Simulation summary

low-density amorphous InGaZnO4 (5.53 g/cm³), O atom (bonded to 1 In, 1 Ga and 1 Zn; 2.76 Å from the defect) at interstitial H (charge -1; as H on metal; nearest metals Zn at 1.6 Å, Zn at 1.7 Å, In at 2.3 Å, Ga at 3.3 Å and Zn at 3.5 Å) / r2SCAN (remark: not checked against measurements; a learned potential made the glass; usually not the lowest form at this charge; without the cell's charged background, about 0.2 eV higher per unit of positive charge; with the core hole its sign may differ) / initial-state contribution to the O 1s binding energy shift from the average over O atoms in the defect-free film: 0.00 eV / O 1s binding energy shift in the initial-state approximation, relative to the same atom without the defect: -0.19 eV